OH/4H-SiC(0001) (1 OH per surface Si site), etch step (*C)3Si(OH) + HBr(g) → (*C)2SiBr(OH) + *CH (HBr breaking the Si-C back bond), supercell cross-section 0.98 nm² by r²SCAN+rVV10 (remark: not checked against measurements; on the hexagonally stacked one of this polytype's two terraces) => energy of adsorption before reaction (negative = favourable) -0.32 eV, energy of the product state with respect to the non-interacting reactants 3.04 eV